Simulation summary

Task: estimate the ωB97X-D3(BJ) result for the product complex of the gas-phase reaction MoF6 + Si(NH2)4 → Mo(NH2)F5 + SiF(NH2)3 (singlet; second reactant: a molecular model of an amino group; surface modeled: silicon nitride).
Answer: entropy relative to the separated reactants at 298 K and 1 bar -127.7 J/(mol K) and Σq_Hirshfeld (atoms of reactant 1) -0.29 e

Q: What does ωB97X-D3(BJ) give for the pre-reaction complex of the gas-phase ligand exchange Al(CH3)2Cl + SiH2Cl2 → AlH(CH3)Cl + SiHCl2CH3 (2S+1 = 1)?
A: The entropy relative to the separated reactants at 298 K and 1 bar is -158.2 J/(mol K), the length of the additional Al-Cl bond between the two reactants is 2.55 Å, the Mayer bond order (MBO) of the additional Al–Cl bond linking the reactants is 0.32 and the Σq_Hirshfeld (atoms of reactant 1) is -0.17 e.

Q: What does ωB97X-D3(BJ) give for an intermediate of the gas-phase oxidative addition Cu(hfac) + Si2H6 → Cu(SiH3)2(hfac) (singlet, with both the old and the new bonds; hfac: hexafluoroacetylacetonate)?
A: The entropy relative to the separated reactants at 298 K and 1 bar is -163.1 J/(mol K), the Cu···H separation in the shorter of the additional bonds joining the reactants is 1.80 Å, the Mayer BO (Cu-H, shorter additional reactant–reactant bond) is 0.23, the length of the longer additional bond between the reactants (Cu-H) is 1.81 Å, the MBO(Cu–H) for the longer additional inter-reactant bond is 0.22 and the Σq_Hirshfeld (atoms of reactant 1) is -0.09 e.

Q: What does ωB97X-D3(BJ) give for the reactant complex of the gas-phase reaction Hf(N(CH3)2)3Cp + Si(OH)(NH2)3 → Hf(OSi(NH2)3)(N(CH3)2)2Cp + HN(CH3)2 (singlet; second reactant: a molecular model of a silanol on nitride; surface modeled: silicon nitride)?
A: The entropy relative to the separated reactants at 298 K and 1 bar is -201.1 J/(mol K) and the Σq_Hirshfeld (atoms of reactant 1) is 0.08 e.

Task: estimate the ωB97X-D3(BJ) result for the RhH(CO)4···H pre-reaction complex for gas-phase abstraction leading to Rh(CO)4 + H2 (doublet state).
Answer: entropy relative to the separated reactants at 298 K and 1 bar -48.4 J/(mol K), Σq_Hirshfeld (atoms of reactant 1) -0.01 e and net spin population (α − β) on the first reactant moiety 0.01

Q: What does ωB97X-D3(BJ) give for the exit-channel complex of the gas-phase Ti(CH3)Cl3 + BH3 → TiHCl3 + BH2CH3 ligand exchange (2S+1 = 1)?
A: The entropy relative to the separated reactants at 298 K and 1 bar is -162.8 J/(mol K), the length of the additional Ti-B bond between the two reactants is 2.11 Å, the Mayer bond order (MBO) of the additional Ti–B bond linking the reactants is 0.71, the length of the additional Ti-H bond between the two reactants is 1.91 Å, the Mayer bond order (MBO) of the additional Ti–H bond linking the reactants is 0.32 and the Σq_Hirshfeld (atoms of reactant 1) is 0.03 e.

Task: estimate the ωB97X-D3(BJ) result for the pre-reaction complex of the gas-phase ligand exchange SiF4 + AlCl3 → SiClF3 + AlCl2F (2S+1 = 1).
Answer: entropy relative to the separated reactants at 298 K and 1 bar -129.3 J/(mol K) and Σq_Hirshfeld (atoms of reactant 1) 0.18 e

Task: estimate the ωB97X-D3(BJ) result for the pre-reaction complex of the gas-phase insertion Al(CH3)2Cl + SiCl2 → Al(SiCl2CH3)(CH3)Cl (2S+1 = 1).
Answer: entropy relative to the separated reactants at 298 K and 1 bar -176.9 J/(mol K), length of the additional Al-Cl bond between the two reactants 2.31 Å, Mayer bond order (MBO) of the additional Al–Cl bond linking the reactants 0.60, length of the additional Cl-Si bond between the two reactants 2.33 Å, Mayer bond order (MBO) of the additional Cl–Si bond linking the reactants 0.68 and Σq_Hirshfeld (atoms of reactant 1) 0.00 e

Task: estimate the ωB97X-D3(BJ) result for an intermediate of the gas-phase ligand exchange Mo(CH2CHCH2)Cp(CO)2 + AlH3 → MoH(CH2CHCH2)(CO)2 + AlH2Cp (singlet, with both the old and the new bonds).
Answer: entropy relative to the separated reactants at 298 K and 1 bar -153.6 J/(mol K), length of the additional Mo-Al bond between the two reactants 2.58 Å, Mayer bond order (MBO) of the additional Mo–Al bond linking the reactants 0.51, length of the additional Mo-H bond between the two reactants 1.92 Å, Mayer bond order (MBO) of the additional Mo–H bond linking the reactants 0.35 and Σq_Hirshfeld (atoms of reactant 1) 0.01 e

Task: estimate the ωB97X-D3(BJ) result for the product complex of the gas-phase protolysis RuCp2 + CH3OH → Ru(CH3O)Cp + CpH (2S+1 = 1).
Answer: entropy relative to the separated reactants at 298 K and 1 bar -157.1 J/(mol K) and Σq_Hirshfeld (atoms of reactant 1) 0.29 e

Q: What does ωB97X-D3(BJ) give for the pre-reactive complex of the abstraction NbF5 + SiH3 → NbF4 + SiH3F in the gas phase (doublet state)?
A: The entropy relative to the separated reactants at 298 K and 1 bar is -127.7 J/(mol K), the length of the additional Nb-Si bond between the two reactants is 3.04 Å, the Mayer bond order (MBO) of the additional Nb–Si bond linking the reactants is 0.37, the Σq_Hirshfeld (atoms of reactant 1) is -0.17 e and the net spin population (α − β) on the first reactant moiety is 0.30.

Task: estimate the ωB97X-D3(BJ) result for the reactant complex of the gas-phase reaction Zr(N(CH3)2)4 + Si(NH2)4 → Zr(NHSi(NH2)3)(N(CH3)2)3 + HN(CH3)2 (singlet; second reactant: a molecular model of an amino group; surface modeled: silicon nitride).
Answer: entropy relative to the separated reactants at 298 K and 1 bar -238.0 J/(mol K), length of the additional Zr-N bond between the two reactants 2.43 Å, Mayer bond order (MBO) of the additional Zr–N bond linking the reactants 0.37, length of the additional N-Si bond between the two reactants 2.00 Å, Mayer bond order (MBO) of the additional N–Si bond linking the reactants 0.70 and Σq_Hirshfeld (atoms of reactant 1) -0.04 e

Task: estimate the ωB97X-D3(BJ) result for the reactant-side complex in the vapor-phase reaction between SiCl3(CH2CH2CH3) and SiF(OH)(OSiH3)2 (product SiCl2(CH2CH2CH3)(OSiF(OSiH3)2), byproduct HCl) (singlet; second reactant: a molecular model of a silanol beside a fluoride; surface modeled: silica).
Answer: entropy relative to the separated reactants at 298 K and 1 bar -197.9 J/(mol K) and Σq_Hirshfeld (atoms of reactant 1) 0.11 e

Q: What does ωB97X-D3(BJ) give for the reactant complex of the gas-phase ligand exchange Ti(N(CH3)2)4 + Al(CH3)3 → Ti(N(CH3)2)3(CH3) + Al(N(CH3)2)(CH3)2 (2S+1 = 1)?
A: The entropy relative to the separated reactants at 298 K and 1 bar is -222.6 J/(mol K) and the Σq_Hirshfeld (atoms of reactant 1) is 0.35 e.

Q: What does ωB97X-D3(BJ) give for the pre-reactive complex of the abstraction TiCl4 + SiH3 → TiCl3 + SiH3Cl in the gas phase (doublet state)?
A: The entropy relative to the separated reactants at 298 K and 1 bar is -94.9 J/(mol K), the Σq_Hirshfeld (atoms of reactant 1) is 0.03 e and the net spin population (α − β) on the first reactant moiety is 0.02.

Q: What does ωB97X-D3(BJ) give for the product complex of the gas-phase ligand exchange Pt(MeCp)(CH3)3 + BH3 → PtH(MeCp)(CH3)2 + BH2CH3 (2S+1 = 1)?
A: The entropy relative to the separated reactants at 298 K and 1 bar is -150.2 J/(mol K), the length of the additional Pt-B bond between the two reactants is 2.74 Å, the Mayer bond order (MBO) of the additional Pt–B bond linking the reactants is 0.17 and the Σq_Hirshfeld (atoms of reactant 1) is 0.20 e.

Task: estimate the ωB97X-D3(BJ) result for the product complex of the gas-phase silylation RhCl(CO)2 + Si2H6 → Rh(SiH3)(CO)2 + SiH3Cl (singlet).
Answer: entropy relative to the separated reactants at 298 K and 1 bar -161.2 J/(mol K), length of the additional Rh-Si bond between the two reactants 2.32 Å, Mayer bond order (MBO) of the additional Rh–Si bond linking the reactants 0.85, length of the additional Rh-H bond between the two reactants 1.67 Å, Mayer bond order (MBO) of the additional Rh–H bond linking the reactants 0.55 and Σq_Hirshfeld (atoms of reactant 1) 0.11 e

Q: What does ωB97X-D3(BJ) give for the product complex of the gas-phase silylation InCp + SiH4 → In(SiH3) + CpH (2S+1 = 1)?
A: The entropy relative to the separated reactants at 298 K and 1 bar is -105.4 J/(mol K) and the Σq_Hirshfeld (atoms of reactant 1) is 0.21 e.

Task: estimate the ωB97X-D3(BJ) result for the reactant complex of the gas-phase oxidative addition Rh(acac)(CO) + SiH2Cl2 → RhH(SiHCl2)(acac)(CO) (singlet; acac: acetylacetonate).
Answer: entropy relative to the separated reactants at 298 K and 1 bar -171.2 J/(mol K), length of the additional Rh-Cl bond between the two reactants 2.35 Å, Mayer bond order (MBO) of the additional Rh–Cl bond linking the reactants 0.49, length of the additional O-Si bond between the two reactants 2.25 Å, Mayer bond order (MBO) of the additional O–Si bond linking the reactants 0.22 and Σq_Hirshfeld (atoms of reactant 1) 0.00 e

Task: estimate the ωB97X-D3(BJ) result for the exit-channel complex of the gas-phase Al(CH3)2Cl + AlI3 → Al(CH3)ClI + Al(CH3)I2 ligand exchange (2S+1 = 1).
Answer: entropy relative to the separated reactants at 298 K and 1 bar -178.1 J/(mol K), length of the additional Al-I bond between the two reactants 2.62 Å, Mayer bond order (MBO) of the additional Al–I bond linking the reactants 0.69, length of the additional Cl-Al bond between the two reactants 2.28 Å, Mayer bond order (MBO) of the additional Cl–Al bond linking the reactants 0.67 and Σq_Hirshfeld (atoms of reactant 1) -0.02 e

Q: What does ωB97X-D3(BJ) give for the product complex for the gas-phase silylation reaction ZrF4 + Si2H6 → Zr(SiH3)F3 + SiH3F (2S+1 = 1)?
A: The entropy relative to the separated reactants at 298 K and 1 bar is -119.6 J/(mol K) and the Σq_Hirshfeld (atoms of reactant 1) is -0.14 e.

Q: What does ωB97X-D3(BJ) give for the pre-reactive complex for the oxidative addition reaction Rh(CH2CHCH2)(CO) + SiH2Cl2 → RhH(CH2CHCH2)(SiHCl2)(CO) in the gas phase (2S+1 = 1)?
A: The entropy relative to the separated reactants at 298 K and 1 bar is -176.0 J/(mol K), the length of the additional Rh-Cl bond between the two reactants is 2.35 Å, the Mayer bond order (MBO) of the additional Rh–Cl bond linking the reactants is 0.69 and the Σq_Hirshfeld (atoms of reactant 1) is 0.34 e.

Task: estimate the ωB97X-D3(BJ) result for the reactant complex of the gas-phase oxidative addition RhCp + H2O → RhHCp(OH) (multiplicity = 3).
Answer: entropy relative to the separated reactants at 298 K and 1 bar -102.2 J/(mol K), Σq_Hirshfeld (atoms of reactant 1) -0.17 e and net spin population (α − β) on the first reactant moiety 1.96

Task: estimate the ωB97X-D3(BJ) result for the product complex of the gas-phase silylation Ti(N(CH3)2)4 + SiH4 → Ti(N(CH3)2)3(SiH3) + HN(CH3)2 (2S+1 = 1).
Answer: entropy relative to the separated reactants at 298 K and 1 bar -151.7 J/(mol K) and Σq_Hirshfeld (atoms of reactant 1) 0.12 e

Task: estimate the ωB97X-D3(BJ) result for the reactant complex of the gas-phase ligand exchange Ta(CH3)3Cl2 + SiH2Cl2 → Ta(CH3)2Cl3 + SiH2ClCH3 (singlet).
Answer: entropy relative to the separated reactants at 298 K and 1 bar -144.9 J/(mol K) and Σq_Hirshfeld (atoms of reactant 1) -0.01 e

Q: What does ωB97X-D3(BJ) give for the reactant-complex minimum on the gas-phase potential energy surface for the addition MoO2F2 + CH3OH → Mo(OHCH2O)(OH)F2 (2S+1 = 1)?
A: The entropy relative to the separated reactants at 298 K and 1 bar is -154.5 J/(mol K), the length of the additional Mo-O bond between the two reactants is 2.26 Å, the Mayer bond order (MBO) of the additional Mo–O bond linking the reactants is 0.31 and the Σq_Hirshfeld (atoms of reactant 1) is -0.23 e.

Task: estimate the ωB97X-D3(BJ) result for an intermediate formed when IrCl(CO)3 undergoes gas-phase ligand exchange with BH3 to yield IrH(CO)3 and BH2Cl (in the singlet state, with the new bonds and those yet to be cleaved).
Answer: entropy relative to the separated reactants at 298 K and 1 bar -148.7 J/(mol K), length of the additional Ir-B bond between the two reactants 2.46 Å, Mayer bond order (MBO) of the additional Ir–B bond linking the reactants 0.22 and Σq_Hirshfeld (atoms of reactant 1) 0.17 e

Q: What does ωB97X-D3(BJ) give for the precursor complex for gas-phase conversion of Al(CH3)3 and SiH3OH into Al(OSiH3)(CH3)2 and CH4 (singlet; second reactant: a molecular model of a lone silanol, in its smallest model; surface modeled: silica)?
A: The entropy relative to the separated reactants at 298 K and 1 bar is -153.5 J/(mol K) and the Σq_Hirshfeld (atoms of reactant 1) is -0.26 e.

Task: estimate the ωB97X-D3(BJ) result for the reactant complex of the gas-phase oxidative addition RhCp + CH3CH2I → Rh(C2H5)CpI (multiplicity = 3).
Answer: entropy relative to the separated reactants at 298 K and 1 bar -135.1 J/(mol K), Σq_Hirshfeld (atoms of reactant 1) -0.17 e and net spin population (α − β) on the first reactant moiety 1.88

Task: estimate the ωB97X-D3(BJ) result for the reactant complex of the gas-phase oxygen transfer Ru(dmbd)(CO)2 + N2O → RuO(dmbd)(CO)2 + N2 (singlet; dmbd: 2,3-dimethylbutadiene).
Answer: entropy relative to the separated reactants at 298 K and 1 bar -154.9 J/(mol K), length of the additional Ru-N bond between the two reactants 2.13 Å, Mayer bond order (MBO) of the additional Ru–N bond linking the reactants 0.19 and Σq_Hirshfeld (atoms of reactant 1) -0.05 e

Task: estimate the ωB97X-D3(BJ) result for the exit-channel complex of the gas-phase MoI4 + Al(CH3)3 → Mo(CH3)I3 + Al(CH3)2I ligand exchange (multiplicity = 3).
Answer: entropy relative to the separated reactants at 298 K and 1 bar -161.5 J/(mol K), length of the additional I-Al bond between the two reactants 2.67 Å, Mayer bond order (MBO) of the additional I–Al bond linking the reactants 0.53, Σq_Hirshfeld (atoms of reactant 1) 0.06 e and net spin population (α − β) on the first reactant moiety 1.97

Q: What does ωB97X-D3(BJ) give for the reactant complex of the gas-phase reaction Si(CH3)3(NHSi(CH3)3) + cyclo[OSiH2OSiH2] → Si(CH3)3(NHSiH2OSiH2OSi(CH3)3) (singlet; second reactant: a molecular model of a siloxane ring of two Si; surface modeled: silica)?
A: The entropy relative to the separated reactants at 298 K and 1 bar is -182.6 J/(mol K) and the Σq_Hirshfeld (atoms of reactant 1) is 0.24 e.